Compound & System & Functional & Remark & Result \\
\hline
dissociation of adsorbed SiHBr into SiH* and Br* on Si-terminated t-MoSi2(112) (tetragonal) & - & harmonic transition-state theory on RPBE//rev-vdW-DF2 & the surface itself rearranges & lg(k_rev/s⁻¹) at 300 °C, site-normalised, unit coverages 7.4 \\
dissociation of adsorbed HCOOH to adsorbed HCO and OH on the Mo(110) surface with CH2CHCH2 preadsorbed at a coverage of 2.7 nm⁻² & 1.12 nm² cell & harmonic transition-state theory on optB88-vdW//rev-vdW-DF2 & the same calculation in rev-vdW-DF2 missed its lab check on clean surfaces' barriers; may be too fast, as any rise to the separated fragments isn't counted & lg(k_rev/s⁻¹) at 300 °C, site-normalised, unit coverages -2.7 \\
dissociation of adsorbed SiHBr into SiH* and Br* on Si-terminated t-WSi2(112) (tetragonal) & - & harmonic transition-state theory on RPBE//rev-vdW-DF2 & - & lg(k_rev/s⁻¹) at 300 °C, site-normalised, unit coverages 7.8 \\
reaction HCOOH* → HCO* + OH* on Ru(0001) precovered with 1.3 PhEt per nm² & 1.59 nm² cell, PhEt: ethylbenzene & harmonic transition-state theory on r²SCAN+rVV10//rev-vdW-DF2 & the same calculation in rev-vdW-DF2 missed its lab check on clean surfaces' barriers; an adsorbed state may be short-lived & lg(k_rev/s⁻¹) at 300 °C, site-normalised, unit coverages 4.0 \\
the reaction SiCl2I2* → SiClI2* + Cl* on Si/Ti-terminated C54-TiSi2(131) (axes a < b < c) & - & harmonic transition-state theory on RPBE//rev-vdW-DF2 & it probably has a faster way to split & lg(k_rev/s⁻¹) at 300 °C, site-normalised, unit coverages -1.0; log10 of the reaction probability per incident gas molecule at 300 °C 0.0 \\
the reaction Mo((CH3)3CNH)(NH)* + H* → Mo(NH)* + (CH3)3CNH2* on Mo/N-terminated β-Mo2N(001) & - & harmonic transition-state theory on r²SCAN+rVV10//rev-vdW-DF2 & the same calculation in rev-vdW-DF2 missed its lab check on barriers; the program warned about an electronic state; only an estimate, as no saddle converged & lg(k_rev/s⁻¹) at 300 °C, site-normalised, unit coverages 5.2 \\
elementary step Al(CH3)2Cl* + CuCl* → Al(CH3)2Cl2* + Cu* on Al-terminated θ-CuAl2(001) & - & harmonic transition-state theory on rev-vdW-DF2 & this method missed its lab check on barriers; the surface itself rearranges; further bonds break past the saddle & lg(k_rev/s⁻¹) at 300 °C, site-normalised, unit coverages 7.6 \\
the reaction TiCpCl2* + AlH(CH3)2Cl* → Ti(CH3)CpCl2* + AlH(CH3)Cl* on Al-terminated γ-TiAl(110) & - & harmonic transition-state theory on RPBE//rev-vdW-DF2 & the barrier may be far too high, as the path may not begin at the reactant's lowest pose; only an estimate, as no saddle converged; further bonds break past the saddle & lg(k_rev/s⁻¹) at 300 °C, site-normalised, unit coverages 2.3 \\
the reaction Al(CH3CH(CH2)CH3)I2* → Al(CH3CH(CH2)CH3)I* + I* on Al-terminated Al3Ti(110) & - & harmonic transition-state theory on optB88-vdW//rev-vdW-DF2 & the same calculation in rev-vdW-DF2 missed its lab check on barriers & lg(k_rev/s⁻¹) at 300 °C, site-normalised, unit coverages 11.9; log10 of the reaction probability per incident gas molecule at 300 °C 0.0 \\
elementary step cyclo[CH(O)CHCHCHCHCH]* + O* -> cyclo[CCHCH(O)CHCHCH]* + OH* on the Rh(211) surface & - & harmonic transition-state theory on rev-vdW-DF2 & this method missed its lab check on barriers & lg(k_rev/s⁻¹) at 300 °C, site-normalised, unit coverages 6.2 \\